Ir_3 adsorbed on F-covered α-cristobalite SiO₂(101) (4.9 F/nm²), unreacted with the surface by r2SCAN+rVV10 (remark: this method missed its lab check; rests on an intact structure that is metastable against reacting with the surface) → energy of the heaped or upright form less the flat-lying form -1.09 eV